VCu$_{2}$ (Cmcm, No. 63) was studied in PBEsol, where its density of states N(E) averaged over approximately E$_{F}$ ± 0.4 eV equals 0.945 states/eV per atom.